Computed values

Crystal; Space group; System; Theory; Result
SrCaYCu2Si2S; R3m; -; r²SCAN; volume 21.3 Å³/atom
Be5 C1 O5; Cm; -; DD-r²SCANH; excess of the least direct gap over the band gap by DD-r2SCANH 0.00 eV
Al1 Cu1 Ni2; I4/mmm; -; r²SCAN; net magnetic moment 0.00 μB/atom
Cd1 Ga20 P20 S1; P3; -; r²SCANh; net magnetic moment 0.00 μB/atom
Ac1 Al2 Cd1 Mg1; P4₂/mmc; -; GGA-PBEsol; "shear modulus 41 GPa; Young's modulus 101 GPa"
Y1 Zn3; Pnma; (210) surface plane; r²SCAN; surface energy 1.26 J/m2
ilmenite-type TiSnO3; R-3; -; r²SCANh; "electronic permittivity 4.87; lowest optical vibration at Γ 76 cm⁻¹; highest vibration at Γ, with the longitudinal shift 758 cm⁻¹"
Ba3SnO; P63/mmc; -; r²SCAN; calculated band gap 0.00 eV
Cs2 Na1 Ni1 Pd2 Rh1 Te6; C2/m; temperature: 300, bands: hse06, carriers: holes, doping: 19; phonons at Γ and the response to a field (r²SCAN+rVV10); "static permittivity, as AMSET was given it 14.2; polar phonon's effective energy 12 meV"
N1 S1 Sc2; P6₃/mmc; -; r²SCAN; "spin polarisation of the current, negative for the minority spin 0.00 %; lowest plasma frequency of any direction 1.55 eV; highest plasma frequency of any direction 4.56 eV; resistivity times mean free path 15.1 10⁻¹⁶ Ω m²; resistivity times mean free path, along the best axis 10.7 10⁻¹⁶ Ω m²; resistivity times mean free path, along the worst axis 83.1 10⁻¹⁶ Ω m²"
B2 F7 N1 O1; P1; -; r²SCAN+rVV10; calculated band gap 2.99 eV
Ag2 Ba1 Ge1 Te4; I222; -; r²SCAN+rVV10; bulk modulus 30 GPa